DFT results

Q: What does DD-PBE0 give for CsSnF2Br in Cm (+1.5% axial strain in the [010] direction)?
A: The calculated electronic band gap is 5.13 eV.

Task: estimate the SCAN0 result for LiYSe2 in R3m.
Answer: calculated electronic band gap 3.48 eV

Task: estimate the r²SCAN result for Mg2HgZnSe4 in R3m.
Answer: calculated electronic band gap 1.01 eV

Task: estimate the r²SCAN result for Sc3Rh3Ge2Si in P-62m.
Answer: calculated electronic band gap 0.00 eV

Q: What does evGW@r²SCAN give for KNaTl2I4 in P2/m (+1.5% axial strain in the [100] direction)?
A: The calculated electronic band gap is 4.83 eV.

Q: What does r²SCAN give for CoMoN2 in P63/mmc?
A: The calculated electronic band gap is 0.00 eV.

Task: estimate the evGW0@PBEsol result for In2C3N6 in C2/m.
Answer: calculated electronic band gap 2.80 eV

Task: estimate the HSE06+D3(BJ) result for PtNiO4 in P2/m.
Answer: calculated electronic band gap 1.79 eV

Q: What does HSEsol give for NbMoS3Se in P3m1 (-0.75% axial strain in the [11-20] direction)?
A: The calculated electronic band gap is 0.00 eV.

Measurements on AlN (P63mc) find a band gap of 6.2 eV (wurtzite, 298 K).
Q: What does TASK give for AlN?
A: The calculated electronic band gap is 5.86 eV.

Task: estimate the DD-RSH-CAM result for ordered CdS0.75Se0.25 in Pmm2.
Answer: calculated electronic band gap 2.30 eV

As measured, unstrained ZnS0.5Te0.5 (alloy) has a band gap of 2.36 eV.
Task: estimate the revTPSS result for ordered ZnS0.5Te0.5 in P3m1 (+3% axial strain in the [11-20] direction).
Answer: calculated electronic band gap 0.46 eV

Q: What does DD-r²SCANH give for I8BrCl3 in P1?
A: The calculated electronic band gap is 2.65 eV.

Q: What does HSEsol give for BaSr2S3 in Immm?
A: The calculated electronic band gap is 3.13 eV.

Q: What does HSE06 give for orthorhombic LaTaO4 ((010) biaxial strain, ε∥ = -3.6%, ε⊥ = 0)?
A: The calculated electronic band gap is 4.98 eV.

Q: What does evGW0@PBEsol give for Cs2SrZn2Se2S2 in C2/m?
A: The calculated electronic band gap is 3.57 eV.